Simulation summary

Q: What does PBEsol give for InAl3SbAs3 [P3m1]?
A: The hole mass (harmonic mean over directions) is 0.193 m_e, the shear modulus (Hill average) is 31.29 GPa, the Young's modulus (Hill average) is 80.35 GPa, the elastic constant C11 is 107.3 GPa and the elastic constant C12 is 43.09 GPa.